Crystal & Space group & Case & Method & Remark & Surface energy [J/m2] \\
\hline
rhombohedral dibarium nitride & No. 166 & (11-20) surface, 9.9 Å film & DFT (LDA) & doubtful: it includes the strain energy of another functional's geometry & 0.40 \\
hexagonal La2GaAl2Ge & No. 187 & (11-20) surface, 4.3 Å film & PET-OMAD-S (machine-learned potential) & - & 1.02 \\
tetragonal ordered W0.75Mo0.25 & No. 139 & (100) surface, 4.5 Å film & DFT (r2SCAN) & - & 3.25 \\
alpha-thorium chloride & - & (001) surface, 12.8 Å film & DFT (PBEsol) & - & 0.28 \\
orthorhombic Ta3W2C5 & No. 71 & (010) surface, 6.6 Å film & DFT (r2SCAN) & - & 1.51 \\
CoNi2Au3Sn6 & C2/m & (100) surface, 19.0 Å film & HSE03 & doubtful: it includes the strain energy of another functional's geometry & 1.15 \\
K2LiInAs2 & Cmce & (110) surface, 4.9 Å film & PET-MAD-S 1.6 (machine-learned potential) & - & 0.54 \\
Y2ZnSn & P21/m & (010) surface, 6.3 Å film & hybrid DFT (HSE06) & doubtful: it includes the strain energy of another functional's geometry & 1.12 \\
tetragonal Zr2AuAg & No. 139 & (100) surface, 10.6 Å film & DFT (r2SCAN) & - & 1.51 \\
trigonal UBi2O6 & No. 164 & (11-20) surface, 7.7 Å film & hybrid DFT (HSE06) & - & 0.34 \\
AgSbSe & Pnma & (010) surface, 6.4 Å film & hybrid DFT (HSE06) & doubtful: it includes the strain energy of another functional's geometry & 0.24 \\
orthorhombic Pt5Pd4 & No. 71 & (001) surface, 17.5 Å film & MS-PBEl & doubtful: it includes the strain energy of another functional's geometry & 1.99 \\
orthorhombic SrLaAu3 & No. 63 & (001) surface, 4.6 Å film & HSEsol & doubtful: it includes the strain energy of another functional's geometry & 0.91 \\
orthorhombic Cd2ZnS2Te & No. 44 & (100) surface, 6.2 Å film & MACE-MPA-0 (machine-learned potential) & doubtful: the cells may differ in a second way, such as a distortion that only some of them made, so their differences needn't come from the stated change & 0.27 \\
rhombohedral Sc2SnN & No. 166 & (11-20) surface, 6.5 Å film & hybrid DFT (HSE06) & doubtful: it includes the strain energy of another functional's geometry & 1.51 \\
monoclinic Ru3Pt2Ni & No. 8 & (010) surface, 8.1 Å film & DFT (PBEsol) & - & 3.01 \\
rhombohedral HNiOCl & No. 160 & (010) surface, 9.7 Å film & HISS & doubtful: it includes the strain energy of another functional's geometry & 0.32 \\
monoclinic YScMn2CSi2 & No. 8 & (010) surface, 7.4 Å film & DFT (r2SCAN) & - & 1.98 \\
tetragonal Hf2IrCo2 & No. 127 & (100) surface, 9.9 Å film & PBEsol+SOC & doubtful: it includes the strain energy of another functional's geometry & 2.75 \\
monoclinic Ru3CoNi2 & No. 8 & (010) surface, 6.5 Å film & DFT (r2SCAN) & doubtful: it includes the strain energy of another functional's geometry & 2.61 \\
tetragonal Ti3Se & No. 82 & (100) surface, 10.1 Å film & DFT (PBEsol) & - & 1.95 \\
PtNi3 & R-3m & (10-10) surface, 6.8 Å film & hybrid DFT (HSE06) & doubtful: it includes the strain energy of another functional's geometry & 1.79 \\
orthorhombic Sr2PdNiAs4 & No. 38 & (110) surface, 7.8 Å film & DFT (PBEsol) & - & 0.85 \\
tetragonal La2NiAl4Ge2 & No. 139 & (100) surface, 6.3 Å film & hybrid DFT (HSE06) & doubtful: it includes the strain energy of another functional's geometry & 1.11 \\
Pt8PdAl2 & C2/m & (001) surface, 5.9 Å film & r2SCAN+SOC & doubtful: it includes the strain energy of another functional's geometry & 1.88 \\
TiNb2Ru3 & P4/mmm & (110) surface, 8.6 Å film & DFT (PBEsol) & - & 2.54 \\
monoclinic CsAuSe3 & No. 15 & (001) surface, 14.1 Å film & hybrid DFT (HSE06) & - & 0.07 \\
rhombohedral MgZn3Se3Te & No. 160 & (11-20) surface, 6.2 Å film & DFT (r2SCAN) & - & 0.42 \\
rhombohedral CaScSe2 & No. 166 & (10-10) surface, 3.4 Å film & DFT (r2SCAN) & - & 0.96 \\
tetragonal Pt5Zn4Ga & No. 123 & (101) surface, 11.2 Å film & DFT (r2SCAN) & doubtful: it includes the strain energy of another functional's geometry & 1.61 \\
tetragonal Y3Au2Zn & No. 123 & (110) surface, 7.5 Å film & PET-OMAD-S (machine-learned potential) & - & 1.01 \\
orthorhombic ReFeP & No. 62 & (010) surface, 3.7 Å film & PET-OMat-S (machine-learned potential) & - & 2.23 \\